DFT results

With r2SCAN, we obtain for ordered Hf0.5Zr0.25Ti0.25N (C2/m, monoclinic) a lattice constant a of 10.49 Å, a lattice constant b of 3.170 Å, a lattice constant c of 5.491 Å, a density of 10.20 g/cm³, a mean distance to the nearest neighbour of 2.204 Å and a β of the conventional cell of 99.96 °.

With LDA+U+SOC, we obtain for a PuCl3(0001) slab (P63/m, hexagonal) (thickness t = 6.2 Å) a calculated band gap of 2.11 eV.

With optPBE-vdW, we obtain for a SnAg2Pd3(001) slab (P2/m, monoclinic) (thickness t = 20.8 Å) (remark: doubtful: it includes the strain energy of another functional's geometry) a surface energy of 0.95 J/m2.

Calculations on ordered Sr0.5Ca0.5InAlTe0.5Se3.5 (P1, triclinic) with r2SCAN (remark: doubtful) yield a hole mass (harmonic mean over directions) of 0.756 m_e.

Calculations on neutral Os_Rb in OsRb2F2Cl4 (C2/m, monoclinic) (36-site supercell) with r2SCAN+D3(BJ)-ATM yield a net spin moment of the cell of 7 μB and a largest spin moment on one atom of 1.111 μB.

Calculations on a neutral H interstitial in SrGeP2O8 (C2/c) (48-atom cell) with MS-B86bl yield a calculated widest gap near the Fermi level of 2.725 eV and a calculated gap between filled and empty levels of 0.869 eV.

With PBEsol, we obtain for Bi_Cd (site 2 of 2) in Cd3BeO4 (Pmn21, orthorhombic) (1 of 12 replaced) a substitution energy of 0.56 eV.

With HSE06, we obtain for a ZnTi5Sb2(101) slab (I4/mcm, tetragonal) (thickness t = 4.6 Å) (remark: doubtful: it includes the strain energy of another functional's geometry) a surface energy of 1.52 J/m2.

With r2SCAN, we obtain for a Sn4NiPd(010) slab (P21/c, monoclinic) (thickness t = 7.0 Å) a mean distance to the nearest neighbour of 2.535 Å, a distance between the film's outermost nuclei of 5.473 Å and a shortest distance between two atoms of 2.436 Å.

Calculations on neutral V_Ge in ordered Fe3Ge0.5Si0.5 (P4/mmm, tetragonal) (32-atom simulation cell, with respect to the elemental phases) with r2SCAN (remark: doubtful: it includes the strain energy of another functional's geometry) yield a formation energy of 1.67 eV.

With r2SCAN, we obtain for the (110) surface of FeZn (P4/mmm) (7.1 Å film) a net magnetic moment of 1.31 μB/atom.

With r2SCAN+SOC, we obtain for the (100) surface of MgSnP (P4/nmm) (13.1 Å film) (remark: doubtful) a density of states within about 0.2 eV of the Fermi level of 0.267 states/eV per atom.